Calculated properties

optB88-vdW//rev-vdW-DF2 gives CH3C(C)C(C)CH2 adsorbed on Al/Ru-terminated RuAl(110) (remark: the same calculation in rev-vdW-DF2 missed its lab check) a formation energy (against CH4(g) and H2(g)) of 6.08 eV.
optB88-vdW//rev-vdW-DF2 predicts that COOH on acac-precovered Rh(211) (1.7 acac/nm²) (1.78 nm² cell, acac: acetylacetonate) (remark: the same calculation in rev-vdW-DF2 missed its lab check on clean surfaces) has a formation energy (against H2O(g), CH4(g) and H2(g)) of 0.57 eV.
r2SCAN+rVV10//rev-vdW-DF2 predicts that Zr(CH3NCH2) adsorbed on Al-terminated D023-ZrAl3(110) (remark: the same calculation in rev-vdW-DF2 missed its lab check) has a formation energy (against Zr(s), CH4(g), NH3(g) and H2(g)) of 1.47 eV.
hybrid DFT (HSE06) predicts that interstitial hydrogen near the interface between SiO2 and Si(111) (0.8 Å into the amorphous SiO2 from interface 2, bonded to 1 O at charge +1, bonded to 1 Si at charge -1, Fermi level at the VBM of Si, against H2 molecules) (remark: one site in one model; its rebonding leaves an atom further out short of a bond; not checked against measurements) has a formation energy (charge 0) of 1.36 eV.
DFT (r2SCAN) predicts that interstitial Si near the interface of HfO2/SiO2 on Si(001) (2.6 Å into the amorphous SiO2 from interface 1, the upper (001) face of Si against SiO2, bonded to 2 O at charge +2, bonded to 1 O + 2 Si at charge -2, Fermi level at the VBM of Si, against Si) (remark: one site in one model; not checked against measurements) has a formation energy (charge +1) of 2.71 eV.
DD-PBE0 gives the V_O+H complex in a-InNbO with In:Nb = 5:1 (mean over sites, Fermi level at the conduction band minimum, against ½O2 and ½H2) (remark: a learned potential made the glass; not checked against measurements; single trapped electrons weren't searched, and may be lower in hybrids) a formation energy (charge +1) of 3.33 eV.
r2SCAN+rVV10//rev-vdW-DF2 gives H atom on the Al-terminated θ-CuAl2(001) surface precovered with 6.8 I/nm² (1.46 nm² cell) (remark: the same calculation in rev-vdW-DF2 missed its lab check on clean surfaces; the surface itself rearranges) a formation energy (against H2(g)) of -0.22 eV and a change in adsorption energy from the clean surface (positive if weaker) of -0.14 eV.
r2SCAN+rVV10 predicts that a Se vacancy near the interface of amorphous Al2O3 on monolayer WSe2 (1.5 Å into the monolayer WSe2 from interface 2, at a site bonded to 3 W, Fermi level at the VBM of monolayer WSe2, against trigonal Se) (remark: one site in one model; not checked against measurements) has a formation energy (charge 0) of 3.07 eV and a formation energy (charge -1) of 4.11 eV.
rev-vdW-DF2 gives SiH2CH3 on Si-terminated tetragonal MoSi2(112) with 6.5 preadsorbed Br atoms per nm² (1.24 nm² cell) (remark: this method missed its lab check on clean surfaces; the surface itself rearranges; the layer rearranges into a higher form than its reference, and a lower one may exist; the layer has a lower arrangement that the search missed) a formation energy (against CH4(g), SiH4(g) and H2(g)) of 0.10 eV and a change in adsorption energy from the clean surface (positive if weaker) of 0.73 eV.
rev-vdW-DF2 predicts that surface-bound MoO(OH)Br2 on silicon-terminated Mo5Si3(110) (remark: this method missed its lab check; some starts fell apart, so it may be short-lived) has a formation energy (against Mo(s), HBr(g), H2O(g) and H2(g)) of -4.21 eV.
HISS gives interstitial C near the interface of SiO2 on 4H-SiC(1-100) (5.7 Å into the amorphous SiO2 from interface 1, bonded to 1 O + 1 Si at charge +2, bonded to 1 O + 2 Si at charge -2, Fermi level at the VBM of 4H-SiC, against graphite) (remark: one site in one model; includes a wider rearrangement of the stack; its depth differs with its charge; not checked against measurements) a formation energy (charge +2) of 2.91 eV.
optB88-vdW//rev-vdW-DF2 predicts that atomic H adsorbed on Co/Si-terminated CoSi(100) precovered with 5.1 P per nm² (1.56 nm² cell) (remark: the same calculation in rev-vdW-DF2 missed its lab check on clean surfaces) has a formation energy (against H2(g)) of -0.15 eV.
optB88-vdW//rev-vdW-DF2 gives Ta(CH3)2(NH)Cl2 on N-terminated ε-TaN(10-11) (remark: the same calculation in rev-vdW-DF2 missed its lab check; some starts fell apart, so it may be short-lived) a formation energy (against Ta(s), CH4(g), HCl(g), NH3(g) and H2(g)) of -4.89 eV.
optB88-vdW//rev-vdW-DF2 gives SiH3SiH2 adsorbed on Ru/Si-terminated CsCl-type RuSi(110) precovered with 2.1 tmm per nm² (0.97 nm² cell, tmm: trimethylenemethane) (remark: the same calculation in rev-vdW-DF2 missed its lab check on clean surfaces; a bond is so stretched that an adsorbate may be little more than its pieces) a formation energy (against SiH4(g) and H2(g)) of -2.27 eV.
HSE06 (relaxed in HSE06) gives interstitial fluorine in amorphous gallium zinc oxide (Ga:Zn = 2:1) (at a site where it rests at charge -1 as a fluoride ion, with F bonded to Ga at 1.92 Å, Zn at 2.09 Å, Fermi level at the conduction band minimum, against ½F2) (remark: a learned potential made the glass; not checked against measurements; one site in one model) a formation energy (charge -1) of -3.76 eV.
DFT (r2SCAN) gives substitutional N on the O site near the interface of Al2O3 on GaN(0001) (1.8 Å into the amorphous Al2O3 from interface 2, the N face, (000-1), of GaN against Al2O3, at a site bonded to 3 Al, Fermi level at the VBM of GaN, against N2 molecules and O2 molecules) (remark: one site in one model; includes a wider rearrangement of the stack; not checked against measurements) a formation energy (charge +2) of 5.40 eV.